Simulation summary

When Ga₃Pt₂RhSc₃ (P-62m) is calculated with DFT-r2SCAN, the imaginary dielectric function ε_2 (interband only) at 0.5 eV is 51, the imaginary dielectric function ε_2 (interband only) at 0.75 eV is 42, the imaginary dielectric function ε_2 (interband only) at 1 eV is 26, the imaginary dielectric function ε_2 (interband only) at 1.25 eV is 27, the imaginary dielectric function ε_2 (interband only) at 1.5 eV is 19 and the imaginary dielectric function ε_2 (interband only) at 2 eV is 18. We ran DFT-r2SCAN on AlMn₈Hf₃ (Cm) and found that its ΔE_f is -0.14 eV/atom. We ran DFT-r2SCAN on Bi₂RbF₈ (C2/m) and found that its magnetic moment per atom is 0.00 μB/atom. When C₁₅H₁₈BrNO₄S (P2₁) is calculated with r2SCAN+rVV10, the C 2p electron count per atom (filled states) is 2.7, the centroid of the occupied C 2p PDOS (E_VBM = 0) is -5.08 eV, the H 1s electron count per atom (filled states) is 0.6, the centroid of the occupied H 1s PDOS (E_VBM = 0) is -5.19 eV, the O 2p electron count per atom (filled states) is 4.6 and the centroid of the occupied O 2p PDOS (E_VBM = 0) is -4.27 eV. When Au₂Gd₅Sb (I4/mcm) is calculated with DFT-r2SCAN, the Au atomic magnetic moment μ(Au) is 0.06 μB and the Sb atomic magnetic moment μ(Sb) is -0.12 μB. When NaFrPo (P4/nmm) is calculated with r2SCAN+rVV10 shifted to the HSE06 gap, the refractive index extrapolated to infinite wavelength is 2.24, the high-frequency dielectric constant is 5.02, the refractive index at a wavelength of 589 nm is 2.57, the optical anisotropy Δn in the long-wavelength limit is 0.005, the refractive-index anisotropy at 589 nm is 0.107 and the direct absorption edge (α = 1 μm⁻¹) is 1.90 eV. We ran r2SCAN+rVV10 shifted to the HSE06 gap on CdSrNa₂As₂ (Pmc2₁) and found that its a-axis refractive index at 589 nm is 3.72, its real part of the refractive index for E ∥ b at 589 nm is 3.52 and its refractive index for 589 nm light polarised parallel to the c-axis is 3.49. We ran DFT-r2SCAN on ordered Y₄Sn₀.₅Ge₂.₅ (I-4) and found that its Y 4d PDOS at E_F (states/eV/Y atom) is 0.11, its Sn 5s PDOS at E_F (states/eV/Sn atom) is 0.001, its Sn 5p PDOS at E_F (states/eV/Sn atom) is 0.010, its Ge 4s PDOS at E_F (states/eV/Ge atom) is 0.001 and its Ge 4p PDOS at E_F (states/eV/Ge atom) is 0.007. We ran DFT-r2SCAN on SnNb₄Ti (Cmmm) and found that its atomic volume is 18.4 A^3/atom. We ran r2SCAN shifted to the HSE06 gap on rhombohedral silver bismuth selenide (R-3m) and found that its theoretical optical absorption onset relative to E_g is 0.67 eV, its direct absorption edge (α = 10 μm⁻¹) is 1.83 eV, its direct contribution to the absorption coefficient at 589 nm is 23 per μm and its ideal solar cell efficiency for a 0.5 μm thick absorber with direct absorption only is 11.8 %. When RuSi (Pnma) is calculated with DFT-r2SCAN, the Ru 4d electron count per atom (filled states) is 7.5, the normalized first moment of the occupied Ru 4d projected density of states about E_F is -2.72 eV, the Si 3p electron count per atom (filled states) is 2.6 and the normalized first moment of the occupied Si 3p projected density of states about E_F is -4.05 eV. We ran DFT-r2SCAN on Pt₂ScSr (R-3m) and found that its bare conduction-electron plasma energy E_p is 3.62 eV, its smallest principal value of unscreened ħω_p is 3.51 eV, its lowest plasmon energy is 9.33 eV, its solar absorptance α_s (opaque) is 47 %, its luminous transmittance of a 10 nm thick film is 23 % and its bandwidth of hyperbolic dispersion is 0.00 eV. When CrZnBaF₇ (P2₁/c) is calculated with r2SCAN+U, the ΔE_f is -3.31 eV/atom. We ran r2SCAN+rVV10 on ScSeI (Pmmn) and found that its a-axis hole effective mass is 0.24 m_e, its b-axis hole mass m_h,b is 0.66 m_e and its m_h* (∥ c) is 1.6 m_e. We ran DFT-r2SCAN on MgAmH₄ (Cmc2₁) and found that its first-neighbor distance r(Mg–H) is 1.86 angstrom and its first-neighbor distance r(Am–H) is 2.33 angstrom. We ran r2SCAN+rVV10 on K2ScNpSe4 (P2/m) and found that its mean K Bader volume is 21.2 Å^3, its mean Sc Bader volume is 11.4 Å^3, its mean Np Bader volume is 21.8 Å^3 and its mean Se Bader volume is 37.2 Å^3.